DFT results

r²SCAN run on orthorhombic Cu5AuZn7 (Imm2) finished: reflectivity for light of wavelength 450 nm = 74 %, reflectivity for light of wavelength 550 nm = 73 %, reflectivity for light of wavelength 633 nm = 74 %, reflectivity for light of wavelength 650 nm = 74 %